| Crystal | Symmetry | System | Method | Result | measured |
|---|---|---|---|---|---|
| W2Ge | Cmcm | - | DFT-r2SCAN | D_calc 14.48 g cm⁻³; signed distance to the hull of all other phases (positive above) 253 meV per atom; cohesive energy E_c 6.35 eV per atom; Fermi-level density of states 0.42 per eV per atom | - |
| AlB8 | P-1 | - | DFT-r2SCAN | D_calc 2.64 g cm⁻³; signed distance to the hull of all other phases (positive above) 6 meV per atom; cohesive energy E_c 5.94 eV per atom; Fermi-level density of states 0.04 per eV per atom | - |
| B3P2S | R-3m | - | r2SCAN+rVV10 | D_calc 2.81 g cm⁻³; cohesive energy E_c 5.26 eV per atom; Fermi-level density of states 0.087 per eV per atom | - |
| LaHfO | Pmma | - | r2SCAN+rVV10 | D_calc 9.87 g cm⁻³; signed distance to the hull of all other phases (positive above) 20 meV per atom; cohesive energy E_c 6.66 eV per atom; Fermi-level density of states 0.52 per eV per atom | - |
| Pb2TiO3 | P-3 | - | r2SCAN+U+rVV10 | D_calc 7.74 g cm⁻³; signed distance to the hull of all other phases (positive above) 115 meV per atom; Fermi-level density of states 0.04 per eV per atom | - |
| SrHgSn | F-43m | - | r2SCAN+rVV10 | D_calc 7.39 g cm⁻³; signed distance to the hull of all other phases (positive above) 80 meV per atom; cohesive energy E_c 2.64 eV per atom; Fermi-level density of states 0.10 per eV per atom | - |
| GaSi3 | R-3m | - | DFT-r2SCAN | D_calc 3.04 g cm⁻³; signed distance to the hull of all other phases (positive above) 127 meV per atom; cohesive energy E_c 4.08 eV per atom; Fermi-level density of states 0.23 per eV per atom | - |
| ZnMnVN3 | C222_1 | - | DFT-r2SCAN | D_calc 5.13 g cm⁻³; cohesive energy E_c 4.66 eV per atom | - |
| CrRuAl3 | P4mm | - | DFT-r2SCAN | D_calc 5.53 g cm⁻³; signed distance to the hull of all other phases (positive above) 55 meV per atom; cohesive energy E_c 4.61 eV per atom; Fermi-level density of states 0.23 per eV per atom | - |
| MgNi2Pd9Te2 | Pm | - | DFT-r2SCAN | D_calc 10.11 g cm⁻³; signed distance to the hull of all other phases (positive above) 62 meV per atom; cohesive energy E_c 4.00 eV per atom; Fermi-level density of states 0.57 per eV per atom | - |
| Nb2MoTe4 | P6_1 | - | r2SCAN+rVV10 | D_calc 7.37 g cm⁻³; signed distance to the hull of all other phases (positive above) 37 meV per atom; cohesive energy E_c 4.66 eV per atom | - |
| CsOsO4 | I4_1/a | - | DFT-r2SCAN | D_calc 5.00 g cm⁻³; signed distance to the hull of all other phases (positive above) 8 meV per atom; cohesive energy E_c 4.71 eV per atom | - |
| K3SrF5 | P21/m | - | DFT-r2SCAN | D_calc 3.00 g cm⁻³; signed distance to the hull of all other phases (positive above) 27 meV per atom; cohesive energy E_c 4.31 eV per atom | - |
| Ho4Ga2AlSi2 | C2/m | - | DFT-r2SCAN | D_calc 7.60 g cm⁻³; signed distance to the hull of all other phases (positive above) 85 meV per atom; Fermi-level density of states 0.48 per eV per atom | - |
| ZrSnS3 | Pnma | spin-restricted | r2SCAN+rVV10 | D_calc 4.04 g cm⁻³; cohesive energy E_c 5.01 eV per atom | ZrSnS3 (orthorhombic, Pnma): density = 4.302 g/cm³ (calculated from X-ray cell) |
| CrV2O6 | Pc | - | r2SCAN+U | D_calc 4.64 g cm⁻³; signed distance to the hull of all other phases (positive above) 30 meV per atom | - |
| terbium trihydride | C2/m | - | DFT-r2SCAN | D_calc 7.61 g cm⁻³; signed distance to the hull of all other phases (positive above) 56 meV per atom | TbH3 (hexagonal, P-3c1): density = 6.81 g/cm³ |
| MgZn3S4 | C2 | - | DFT-r2SCAN | D_calc 4.07 g cm⁻³; signed distance to the hull of all other phases (positive above) 172 meV per atom; cohesive energy E_c 3.23 eV per atom | - |
| AgGaSiO5 | P1 | - | DFT-r2SCAN | D_calc 4.29 g cm⁻³; signed distance to the hull of all other phases (positive above) 58 meV per atom; cohesive energy E_c 4.86 eV per atom; Fermi-level density of states 0.09 per eV per atom | - |
| IrWSe5 | P-1 | - | r2SCAN+rVV10 | D_calc 8.74 g cm⁻³; signed distance to the hull of all other phases (positive above) 70 meV per atom; cohesive energy E_c 4.60 eV per atom; Fermi-level density of states 0.29 per eV per atom | - |
| AuGaZrO4 | P-1 | - | DFT-r2SCAN | D_calc 7.86 g cm⁻³; signed distance to the hull of all other phases (positive above) 116 meV per atom; cohesive energy E_c 5.58 eV per atom | - |
| Ba2SrAl2N4 | Pnna | - | DFT-r2SCAN | D_calc 5.12 g cm⁻³; signed distance to the hull of all other phases (positive above) 13 meV per atom; cohesive energy E_c 4.72 eV per atom | - |
| K5Sr3Nb4Mo4O24 | C2 | - | DFT-PBEsol | D_calc 5.34 g cm⁻³; signed distance to the hull of all other phases (positive above) -7 meV per atom; Fermi-level density of states 0.26 per eV per atom | - |
| MgMn3CoNi3 | R-3m | - | DFT-r2SCAN | D_calc 7.11 g cm⁻³; signed distance to the hull of all other phases (positive above) 33 meV per atom; cohesive energy E_c 3.98 eV per atom; Fermi-level density of states 0.18 per eV per atom | - |
| Y2SnSe4 | Pnma | - | r2SCAN+rVV10 | D_calc 5.28 g cm⁻³; signed distance to the hull of all other phases (positive above) 38 meV per atom; cohesive energy E_c 4.94 eV per atom | - |
| Ge3Se7 | P-1 | - | r2SCAN+rVV10 | D_calc 4.31 g cm⁻³; signed distance to the hull of all other phases (positive above) 51 meV per atom; cohesive energy E_c 3.33 eV per atom | Ge0.30Se0.70 (alloy, amorphous): density = 4.34 g/cm³ |
| Nb5B3 | Cmmm | - | DFT-r2SCAN | D_calc 7.81 g cm⁻³; signed distance to the hull of all other phases (positive above) 45 meV per atom; cohesive energy E_c 6.97 eV per atom; Fermi-level density of states 0.35 per eV per atom | - |
| Ti4C | Pmn21 | - | DFT-r2SCAN | D_calc 4.53 g cm⁻³; signed distance to the hull of all other phases (positive above) 37 meV per atom; cohesive energy E_c 5.68 eV per atom; Fermi-level density of states 0.77 per eV per atom | - |
| In2WN2 | Pmm2 | - | r2SCAN+rVV10 | D_calc 9.65 g cm⁻³; signed distance to the hull of all other phases (positive above) 43 meV per atom; cohesive energy E_c 4.95 eV per atom; Fermi-level density of states 0.18 per eV per atom | - |
| Al2Hf3N5 | P3m1 | - | DFT-r2SCAN | D_calc 8.36 g cm⁻³; signed distance to the hull of all other phases (positive above) 494 meV per atom; cohesive energy E_c 6.33 eV per atom; Fermi-level density of states 0.34 per eV per atom | - |
| Mg7Mn5V4O16 | R3m | - | r2SCAN+U | D_calc 4.69 g cm⁻³; signed distance to the hull of all other phases (positive above) 45 meV per atom | - |
| BaGa2GeTe5 | P-1 | - | DFT-r2SCAN | D_calc 5.07 g cm⁻³; signed distance to the hull of all other phases (positive above) 25 meV per atom; cohesive energy E_c 3.28 eV per atom; Fermi-level density of states 0.01 per eV per atom | - |